DFT results

| Compound | Symmetry | System | Method | Remark | Result | experiment |
|---|---|---|---|---|---|---|
| GaAlNAs | P3m1 | +2.4% uniaxial strain along [11-20], other dimensions held | RPBE | - | average DOS within approximately ±0.2 eV of the Fermi level 0.093 states/eV per atom | - |
| CuAl4 | Ccce | - | GGA-PBE | doubtful: the k-mesh, or the interpolation on it, may be too coarse | average DOS within approximately ±0.2 eV of the Fermi level 0.333 states/eV per atom | - |
| Ta2WCN2 | Amm2 | - | rev-vdW-DF2 | - | average DOS within approximately ±0.2 eV of the Fermi level 0.134 states/eV per atom | - |
| MoReS2Te2 | P-6m2 | - | r²SCAN+D3(BJ)-ATM+SOC | - | average DOS within approximately ±0.2 eV of the Fermi level 0.299 states/eV per atom | - |
| Nb3V3As2 | R32 | uniaxial strain ∥ [11-20]: -0.8% | r²SCAN | doubtful | average DOS within approximately ±0.2 eV of the Fermi level 0.494 states/eV per atom | - |
| LiAg2H6 | P321 | - | GGA-PBE | - | average DOS within approximately ±0.2 eV of the Fermi level 0.123 states/eV per atom | - |
| RuRh | C2 | - | GGA-PBE | - | average DOS within approximately ±0.2 eV of the Fermi level 0.967 states/eV per atom | - |
| MoNbN2 | P-6m2 | +3.38% shear strain between [0001] and [11-20] | GGA-PBE | - | average DOS within approximately ±0.2 eV of the Fermi level 0.441 states/eV per atom; average band velocity magnitude at EF 3.980 10⁵ m/s; total energy per atom referenced to zero strain 3.547 meV per atom; τ 3.402 GPa | - |
| Sn2PbSi | Pmm2 | +2.25% axial strain along [010] at fixed cross-section | PBE+D3 | - | average DOS within approximately ±0.2 eV of the Fermi level 0.103 states/eV per atom | - |
| Au3Cu | Pm-3m | - | GGA-PBEsol | doubtful | average DOS within approximately ±0.2 eV of the Fermi level 0.244 states/eV per atom | - |
| WCoAl | P3112 | - | BLYP | - | average DOS within approximately ±0.2 eV of the Fermi level 0.773 states/eV per atom | - |
| Na4MnN2S | P4/mmm | at p = 6 GPa | r²SCAN | - | average DOS within approximately ±0.2 eV of the Fermi level 0.223 states/eV per atom | - |
| Cr4NbN5 | Immm | on the lattice of Ti4NbN5 | r²SCAN+rVV10 | - | average DOS within approximately ±0.2 eV of the Fermi level 0.218 states/eV per atom; spin polarization ratio near the Fermi energy 10.80 %; highest spin magnetic moment among all atomic sites 2.860 μ_B | - |
| NiSi | F-43m | at 12 GPa | RPBE | - | average DOS within approximately ±0.2 eV of the Fermi level 0.457 states/eV per atom; average band velocity magnitude at EF 8.794 10⁵ m/s | - |
| HfWS4 | P-4m2 | - | WC | - | average DOS within approximately ±0.2 eV of the Fermi level 0.696 states/eV per atom | - |
| ThCr2Si2-type LaPd2As2 | - | biaxially strained by +4.5% in the (001) plane, cell otherwise fixed | TPSS | - | average DOS within approximately ±0.2 eV of the Fermi level 0.360 states/eV per atom | - |
| Cr2WMoN4 | Pmm2 | biaxially strained by -1.5% in the (001) plane | r²SCAN | - | average DOS within approximately ±0.2 eV of the Fermi level 0.456 states/eV per atom; spin polarization ratio near the Fermi energy 64.68 %; highest spin magnetic moment among all atomic sites 2.106 μ_B | - |
| MnRu3 | P63/mmc | - | GGA-PBE | - | average DOS within approximately ±0.2 eV of the Fermi level 0.932 states/eV per atom | - |
| TaSi2CGe2 | P3m1 | lattice fixed to that of PbSi2CGe2 | AM05 | - | average DOS within approximately ±0.2 eV of the Fermi level 0.459 states/eV per atom | - |
| ScGe2InTe5 | P3m1 | - | LDA | doubtful | average DOS within approximately ±0.2 eV of the Fermi level 0.162 states/eV per atom | - |
| GaAlTe3 | C2/m | - | PBEsol+D3(BJ) | doubtful | average DOS within approximately ±0.2 eV of the Fermi level 0.133 states/eV per atom | - |
| YAg2B2C | I4/mmm | - | revPBE | - | average DOS within approximately ±0.2 eV of the Fermi level 0.248 states/eV per atom | - |
| L12 YAl3 | Pm-3m | - | GGA-PBEsol | - | average DOS within approximately ±0.2 eV of the Fermi level 0.315 states/eV per atom; average band velocity magnitude at EF 7.796 10⁵ m/s; Hill-averaged shear modulus GH 65.59 GPa; Hill-averaged Young's modulus 155.1 GPa; single-crystal elastic constant C11 165.1 GPa; single-crystal elastic constant C12 39.38 GPa | - |
| TaGa3 | I4/mmm | +2% biaxial strain in the (001) plane, other dimensions held | GGA-PBE | - | average DOS within approximately ±0.2 eV of the Fermi level 0.235 states/eV per atom; total energy per atom referenced to zero strain 12.19 meV per atom; average in-plane stress (tensile positive) 5.599 GPa | - |
| HfTi3N4 | Cmmm | - | LDA | - | average DOS within approximately ±0.2 eV of the Fermi level 0.424 states/eV per atom | - |
| MoHfCN | I-4m2 | - | r²SCAN | - | average DOS within approximately ±0.2 eV of the Fermi level 0.446 states/eV per atom | - |
| Zr5C2N3 | R-3m | biaxially strained by -1.2% in the (0001) plane | LDA | - | average DOS within approximately ±0.2 eV of the Fermi level 0.252 states/eV per atom | - |
| palladium monogermanide | P63mc | lattice fixed to that of PbGe | GGA-PBE | - | average DOS within approximately ±0.2 eV of the Fermi level 0.603 states/eV per atom | - |
| hcp Co | P63/mmc | - | LDA | - | average DOS within approximately ±0.2 eV of the Fermi level 0.912 states/eV per atom; average band velocity magnitude at EF 3.354 10⁵ m/s; spin polarization ratio near the Fermi energy -51.48 %; highest spin magnetic moment among all atomic sites 1.581 μ_B | ordered moment = 1.72 μB (for Co, 0 K, neutron diffraction) |
| MnFePtCo | P4mm | - | GGA-PBE | - | average DOS within approximately ±0.2 eV of the Fermi level 0.718 states/eV per atom; average band velocity magnitude at EF 3.021 10⁵ m/s; spin polarization ratio near the Fermi energy -56.03 %; highest spin magnetic moment among all atomic sites 3.515 μ_B | - |
| tungsten mononitride | P63/mmc | uniaxial strain ∥ [1-100]: +2.25% | optB88-vdW | - | average DOS within approximately ±0.2 eV of the Fermi level 0.331 states/eV per atom | - |
| Ni3Ga2Sn2 | Cm | - | PW91 | - | average DOS within approximately ±0.2 eV of the Fermi level 0.479 states/eV per atom | - |